{"compound": "O at an interstitial site in amorphous Ga-Zn oxide (Ga:Zn = 5:1 at. ratio)", "system": "at a site where it rests at charge 0 as a peroxide ion, with O bonded to Ga at 2.00 Å, Zn at 2.32 Å, and O bonded to Ga at 1.89 Å, Ga at 1.93 Å, Fermi level at the conduction band minimum, against ½O2", "method": "HSE06 (relaxed in HSE06)", "remark": "a learned potential made the glass; not checked against measurements, and a related check on crystals missed; one site in one model", "formation energy (charge 0) [eV]": 1.07, "formation energy (charge -1) [eV]": -0.08, "formation energy (charge -2) [eV]": -2.36}
{"compound": "adsorbed BCl on Ni(111)", "method": "RPBE//rev-vdW-DF2", "remark": "the same calculation in rev-vdW-DF2 missed its lab check", "formation energy (against BH3(g), HCl(g) and H2(g)) [eV]": -1.91}
{"compound": "interstitial molecular N2 in amorphous InGaZnO4", "system": "adjacent to a void, where the charge 0 state is an N2 molecule with one N bound to In (2.54 Å) and one bound to no metal, Fermi energy at the conduction band edge, relative to gaseous N2", "method": "DD-PBE0", "remark": "a learned potential made the glass; not checked against measurements; without dispersion; one site in one model", "formation energy (charge 0) [eV]": 1.57}
{"compound": "CH3NH on the Al-terminated (110) surface of Al3Ti", "method": "r²SCAN+rVV10//rev-vdW-DF2", "remark": "the same calculation in rev-vdW-DF2 missed its lab check", "formation energy (against CH4(g), NH3(g) and H2(g)) [eV]": -0.11}
{"compound": "RhF on Rh(111) with 6.0 preadsorbed N atoms per nm²", "system": "surface cell area 1.01 nm²", "method": "r²SCAN+rVV10//rev-vdW-DF2", "remark": "the same calculation in rev-vdW-DF2 missed its lab check on clean surfaces; the layer has a lower arrangement that the search missed; the slab's lower magnetic state isn't used", "formation energy (against Rh(s), HF(g) and H2(g)) [eV]": 1.10, "change in adsorption energy from the clean surface (positive if weaker) [eV]": 0.08}
{"compound": "Ru(CH3NC(CH2)NCH3)(Me-amd) adsorbed on Ru(10-11)", "system": "Me-amd: N,N'-dimethylacetamidinate", "method": "optB88-vdW//rev-vdW-DF2", "remark": "the same calculation in rev-vdW-DF2 missed its lab check", "formation energy (against Ru(s), CH4(g), NH3(g) and H2(g)) [eV]": 5.27}
{"compound": "Ti(CH3CH(CH3)O)3(CH3C(CH3)O) adsorbed on N/Ti-terminated TiN(100)", "method": "r²SCAN+rVV10//rev-vdW-DF2", "remark": "the same calculation in rev-vdW-DF2 missed its lab check", "formation energy (against Ti(s), CH4(g), H2O(g) and H2(g)) [eV]": 1.56}
{"compound": "MoCl2 on Mo(110) with 7.1 preadsorbed Cl atoms per nm²", "system": "surface cell area 1.12 nm²", "method": "RPBE//rev-vdW-DF2", "remark": "the same calculation in rev-vdW-DF2 missed its lab check on clean surfaces; the layer rearranges into a higher form than its reference, and a lower one may exist", "formation energy (against Mo(s), HCl(g) and H2(g)) [eV]": 0.22, "change in adsorption energy from the clean surface (positive if weaker) [eV]": 2.41}
{"compound": "Ni(CH3CH(CH3)NC(CH2)NCH(CH3)CH3)(iPr-amd) adsorbed on Si-terminated NiSi2(111)", "system": "iPr-amd: N,N'-diisopropylacetamidinate", "method": "r²SCAN+rVV10//rev-vdW-DF2", "remark": "the same calculation in rev-vdW-DF2 missed its lab check", "formation energy (against Ni(s), CH4(g), NH3(g) and H2(g)) [eV]": 13.20}
{"compound": "cyclo[CH(SiCl)CHCHCHCH] adsorbed on RuSi(110) (CsCl structure) with mixed Ru/Si termination", "method": "optB88-vdW//rev-vdW-DF2", "remark": "the same calculation in rev-vdW-DF2 missed its lab check", "formation energy (against HCl(g), SiH4(g), CH4(g) and H2(g)) [eV]": 3.27}
{"compound": "SiCl2N(CH3)2 adspecies on the Si termination of tetragonal WSi2(112)", "method": "RPBE//rev-vdW-DF2", "remark": "the same calculation in rev-vdW-DF2 missed its lab check", "formation energy (against CH4(g), NH3(g), SiH4(g), HCl(g) and H2(g)) [eV]": 0.12}
{"compound": "Cu(CH3CH(CH2)CH3) adsorbed on Al-terminated θ-CuAl2(001)", "method": "optB88-vdW//rev-vdW-DF2", "remark": "the same calculation in rev-vdW-DF2 missed its lab check", "formation energy (against Cu(s), CH4(g) and H2(g)) [eV]": 2.37}
{"compound": "single H2O inserted into amorphous In-Ga-Zn oxide (3:2:1 cation ratio) as an intact molecule or an OH pair", "system": "at a site beside a void where it rests at charge 0 as two hydroxyls, with O bonded to Zn at 2.08 Å, In at 2.13 Å, In at 2.25 Å, and O bonded to In at 2.13 Å, In at 2.46 Å, Fermi level at the conduction band minimum, against water vapour", "method": "HSE06 (relaxed in HSE06)", "remark": "a learned potential made the glass; not checked against measurements, and a related check on crystals missed; without dispersion; one site in one model", "formation energy (charge 0) [eV]": -0.27}
{"compound": "SiI2CH3 on the silicon-terminated (021) surface of C49-phase TiSi2 (lattice parameters a < c < b)", "method": "optB88-vdW//rev-vdW-DF2", "remark": "the same calculation in rev-vdW-DF2 missed its lab check", "formation energy (against CH4(g), SiH4(g), HI(g) and H2(g)) [eV]": -2.39}
{"compound": "interstitial Cl in amorphous In-Zn oxide (In:Zn = 1:2)", "system": "at a site where it rests at charge -1 as a chloride ion, with Cl bonded to Zn at 2.25 Å, Zn at 2.53 Å, In at 2.59 Å, Fermi level at the conduction band minimum, against ½Cl2", "method": "DFT-HSE06", "remark": "a learned potential made the glass; not checked against measurements; one site in one model", "formation energy (charge -1) [eV]": -0.22}
{"compound": "SiHCH2CHCH2 adsorbed on Si-terminated IrSi(011) (axes b < a < c)", "method": "rev-vdW-DF2", "remark": "this method missed its lab check", "formation energy (against CH4(g), SiH4(g) and H2(g)) [eV]": 0.76}
{"compound": "oxygen interstitial (O_i) in a-In-Ga-Zn-O with In:Ga:Zn = 2:1:1", "system": "at a site where it rests at charge 0 as a peroxide ion, with O bonded to In at 2.25 Å, In at 2.38 Å, In at 2.43 Å, and O bonded to In at 2.27 Å, Ga at 2.34 Å, In at 2.47 Å, Fermi level at the conduction band minimum, against ½O2", "method": "DFT-HSE06", "remark": "a learned potential made the glass; not checked against measurements, and a related check on crystals missed; a single hole may be bound too weakly; one site in one model; includes a lasting rearrangement of the glass", "formation energy (charge -1) [eV]": 0.23}
{"compound": "Mo(CO)5* on Si-terminated tetragonal MoSi2(112) with Cl* preadsorbed at 2.4 nm⁻²", "system": "surface cell area 1.65 nm²", "method": "r²SCAN+rVV10//rev-vdW-DF2", "remark": "the same calculation in rev-vdW-DF2 missed its lab check on clean surfaces", "formation energy (against Mo(s), CH4(g), H2O(g) and H2(g)) [eV]": 9.84, "change in adsorption energy from the clean surface (positive if weaker) [eV]": 0.15}
{"compound": "O vacancy near the a-HfO2/monolayer-WSe2 interface", "system": "3-coordinate site (bonded to Hf) in a-HfO2, 4.2 Å away from interface 2, electron chemical potential at the single-layer WSe2 VBM, O2 molecules as reservoir", "method": "r²SCAN+rVV10", "remark": "one site in one model; a nearby site is lower; a lower state of another sort isn't counted; a lower structure may be missing; not checked against measurements", "formation energy (charge +2) [eV]": 3.72}
{"compound": "interstitial O in amorphous In-Ga-Zn oxide (In:Ga:Zn = 5:1:3)", "system": "at a site where it rests at charge 0 as a peroxide ion, with O bonded to Zn at 2.02 Å, Zn at 2.03 Å, In at 2.40 Å, and O bonded to In at 2.13 Å, In at 2.14 Å, Fermi level at the conduction band minimum, against ½O2", "method": "DD-PBE0", "remark": "a learned potential made the glass; not checked against measurements, and a related check on crystals missed; a single hole may be bound too weakly; one site in one model; includes a lasting rearrangement of the glass", "formation energy (charge -1) [eV]": 0.26}
{"compound": "interstitial F in amorphous In-Ga oxide (In:Ga = 1:2)", "system": "at a site where it rests at charge -1 as a fluoride ion, with F bonded to Ga at 1.94 Å, In at 2.28 Å, Fermi level at the conduction band minimum, against ½F2", "method": "HISS", "remark": "a learned potential made the glass; not checked against measurements; one site in one model; includes a lasting rearrangement of the glass", "formation energy (charge -1) [eV]": -4.29}
{"compound": "O vacancy near the interface of a-Al2O3 on In2O3(001) in the bixbyite (Ia-3) structure", "system": "2.4 Å into the bixbyite In2O3 from interface 1, at a site bonded to 4 In, Fermi level at the VBM of bixbyite In2O3, against O2 molecules", "method": "HISS", "remark": "one site in one model; not checked against measurements", "formation energy (charge +2) [eV]": -2.46, "formation energy (charge +1) [eV]": 1.08, "formation energy (charge 0) [eV]": 4.44}
{"compound": "Mo(HCl)NCl adsorbed on Mo/N-terminated β-Mo2N(001)", "method": "rev-vdW-DF2", "remark": "this method missed its lab check", "formation energy (against Mo(s), HCl(g), NH3(g) and H2(g)) [eV]": -1.52}
{"compound": "CH2CHN adsorbate on the Al/Ni-terminated NiAl(110) facet", "method": "r²SCAN+rVV10//rev-vdW-DF2", "remark": "the same calculation in rev-vdW-DF2 missed its lab check", "formation energy (against CH4(g), NH3(g) and H2(g)) [eV]": 2.52}
{"compound": "CH2C(O)CHC(CH2)O adsorbed on Pt(111)", "method": "r²SCAN+rVV10//rev-vdW-DF2", "remark": "the same calculation in rev-vdW-DF2 missed its lab check", "formation energy (against CH4(g), H2O(g) and H2(g)) [eV]": 5.65}
{"compound": "N occupying the oxygen site in amorphous 1:3:2 In-Ga-Zn oxide", "system": "fourfold O site in the pristine host with Ga at 1.82 Å and Zn at 1.99, 2.00 and 2.02 Å, EF = EC, ½N2 and ½O2 as references", "method": "DFT-HSE06", "remark": "a learned potential made the glass; not checked against measurements, and a related check on crystals missed; a single hole may be bound too weakly; one site in one model", "formation energy (charge 0) [eV]": 5.01}
{"compound": "one added water molecule (whole or as two hydroxyls) in amorphous Ga-Zn oxide (Ga:Zn = 1:1)", "system": "at a site beside a void where it rests at charge 0 as two hydroxyls, with O bonded to Zn at 2.10 Å, Zn at 2.16 Å, Ga at 2.16 Å, and O bonded to Ga at 1.88 Å, Zn at 2.17 Å, Zn at 2.44 Å, Fermi level at the conduction band minimum, against water vapour", "method": "DD-PBE0", "remark": "a learned potential made the glass; not checked against measurements, and a related check on crystals missed; without dispersion; one site in one model", "formation energy (charge 0) [eV]": -0.92}
{"compound": "adsorbate cyclo[C(CH2CH3)CH2CH2CH2CH2] on an IrAl(110) slab with Al and Ir both in the terminating layer", "method": "optB88-vdW//rev-vdW-DF2", "remark": "the same calculation in rev-vdW-DF2 missed its lab check", "formation energy (against CH4(g) and H2(g)) [eV]": 4.81}
{"compound": "Cu(cyclo[CH2CH2CHCHCH2CHCHCH]) adspecies on the (111) surface of copper", "method": "rev-vdW-DF2", "remark": "this method missed its lab check", "formation energy (against Cu(s), CH4(g) and H2(g)) [eV]": 8.50}
{"compound": "adsorbed Co(CH2CHCH2)(CO)2 on Co(0001)", "method": "optB88-vdW//rev-vdW-DF2", "remark": "the same calculation in rev-vdW-DF2 missed its lab check", "formation energy (against Co(s), CH4(g), H2O(g) and H2(g)) [eV]": 4.87}
{"compound": "interstitial F in amorphous In-Ga-Zn oxide (In:Ga:Zn = 4:2:3)", "system": "at a site where it rests at charge -1 as a fluoride ion, with F bonded to Zn at 2.00 Å, In at 2.24 Å, In at 2.25 Å, Fermi level at the conduction band minimum, against ½F2", "method": "HSE06 (relaxed in HSE06)", "remark": "a learned potential made the glass; not checked against measurements; one site in one model", "formation energy (charge -1) [eV]": -2.83}
{"compound": "SiBr3 on the Si-terminated (10-12) surface of TaSi2", "method": "RPBE//rev-vdW-DF2", "remark": "the same calculation in rev-vdW-DF2 missed its lab check", "formation energy (against HBr(g), SiH4(g) and H2(g)) [eV]": -2.17}